When the model's 55 O atoms bonded to two Si in the amorphous SiO2 in a stack of HfO$_2$ on SiO$_2$ (both amorphous, model 2) is calculated with PBEsol on HSE06 geometries (remark: atoms' shifts narrowly missed their lab check; one small model of the interface; includes this model's interface dipole), the mean O 1s chemical shift (initial state) from the average binding energy in the bulk-like region of the amorphous HfO$_2$ is 0.13 eV, the minimum initial-state O 1s core-level shift relative to the mean line inside the amorphous HfO$_2$ is -0.25 eV and the upper end of the range of initial-state O 1s binding-energy shifts from the average line inside the a-HfO$_2$ is 0.64 eV.

We ran r2SCAN meta-GGA on the 12 O atoms (those within 4 Å of the defect) at interstitial H (charge -1; as H on metal; nearest metals Zn at 1.7 Å, In at 2.0 Å, Zn at 2.1 Å, Ga at 2.7 Å and Ga at 3.4 Å) in amorphous InGaZnO$_4$ cooled from the melt at 270 K/ps (remark: not checked against measurements; a learned potential made the glass; usually not the lowest form at this charge; without the cell's charged background, about 0.2 eV higher per unit of positive charge) and found that its mean initial-state ΔE$_B$(O 1s) relative to the same atoms with no defect is -0.02 eV.

We ran r2SCAN meta-GGA on the 14 O atoms (those within 4 Å of the defect) at an O vacancy holding one H (charge -1; as H on metal; the missing O was bonded to 4 In; nearest metals In at 1.9 Å, In at 2.1 Å, In at 2.3 Å, In at 2.6 Å and Zn at 3.1 Å) in a-InZnO (In:Zn = 1:1) (remark: not checked against measurements; a learned potential made the glass; it may ionize in a larger cell; metals trap two of the electrons, and in HSE06 such forms are almost never as stable as charge +1; without the cell's charged background, about 0.2 eV higher per unit of positive charge) and found that its mean initial-state ΔE$_B$(O 1s) relative to the same atoms with no defect is -0.17 eV.

When the 10 non-hydroxyl O atoms (those within 4 Å of the defect) at interstitial H (charge +1; as a hydroxyl; nearest metals In at 2.5 Å, In at 2.8 Å, In at 2.9 Å, In at 3.1 Å and In at 3.1 Å) in amorphous In-Ga-Zn oxide (In:Ga:Zn = 3:1:1) is calculated with r2SCAN meta-GGA (remark: not checked against measurements; a learned potential made the glass; without the cell's charged background, about 0.2 eV higher per unit of positive charge), the mean initial-state ΔE$_B$(O 1s) relative to the same atoms with no defect is 0.14 eV.